Simulation summary

crystal, symmetry, system, functional, remark, result
the gas-phase ion-pair formation e⁻ + CuH → Cu⁺ + H⁻ + e⁻, -, -, ωB97M-V//ωB97X-D3(BJ), not checked against measurements, thermodynamic energy threshold E_thr at 0 K 9.70 eV
reaction CH3CH* + O* → CH3C* + OH* on the Mo(321) surface, -, -, optB88-vdW//rev-vdW-DF2, the same calculation in rev-vdW-DF2 missed its lab check, activation energy relative to the separately adsorbed reactants 1.02 eV
D022 tantalum trialuminide, No. 139, "D0_22 structure, (110) single crystal, in-plane transport perpendicular to [1-11], fully diffuse surface scattering (p = 0)", r2SCAN + a Boltzmann size-effect model, not checked against measurements; its bulk resistivity comes from a calculation that missed its lab check, "ρ(295 K) of a square wire, w = h = 5 nm 170 micro-ohm cm; ρ(295 K) of a square wire, w = h = 10 nm 99.1 micro-ohm cm; ρ(295 K) of a square wire, w = h = 20 nm 62.0 micro-ohm cm"
"NH2/H-terminated Si(100)-(2×1) (one of each per dimer, all NH2 on the same side of the dimer row)", -, "surface N atom (bonded to 2 H and Si, and to B of the adsorbate; donating an H bond to N; 0.1 Å above the adsorbate-free surface's top heavy atom) beside intact adsorbed BCl3, surface coverage 0.85 nm⁻²", r2SCAN+rVV10, -, length of the shortest nitrogen–hydrogen bond 1.02 angstrom; longest N–H bond length 1.04 angstrom; bond distance R(N–Si) 1.89 angstrom; N–B bond length to the adsorbate 1.58 angstrom; H···N distance of the donated hydrogen bond 2.26 angstrom
gaseous GeOF, -, name: fluorooxogermanium, CCSD(T)//ωB97X-D3(BJ), not checked against measurements, ionization energy without geometry relaxation 11.27 eV; adiabatic ionization potential 10.14 eV; vertical electron affinity 3.24 eV; adiabatic electron affinity (AEA) 3.41 eV; anion vertical electron detachment energy (VEDE) 3.65 eV
gas-phase dissociative electron attachment e⁻ + Si(vinyl)F → Si(vinyl) + F⁻, -, -, PBE0-D3(BJ)//ωB97X-D3(BJ), not checked against measurements, thermodynamic energy threshold E_thr at 0 K 2.83 eV
one ruthenium atom on an unsupported 1H-WS2 monolayer with two neighbouring sulfur vacancies on the upper side, -, "adsorption minimum, atom coming from beneath the sheet", r2SCAN+rVV10, -, QB(Ru) 0.41 e; Ru magnetic moment (Hirshfeld) 1.41 μ_B; total spin moment of the cell 2 μ_B; minimum Ru–S separation 2.25 angstrom; minimum Ru–W separation 2.71 angstrom
CH3NHCHCH2 adsorbed on the Co/Si-terminated CoSi(100) surface, -, -, detailed balance with unit sticking on rev-vdW-DF2, this method missed its lab check on binding energies, "desorption rate constant at 200 °C, log10(k/s⁻¹) 0.1; desorption rate constant at 300 °C, log10(k/s⁻¹) 3.3; desorption rate constant at 400 °C, log10(k/s⁻¹) 5.5"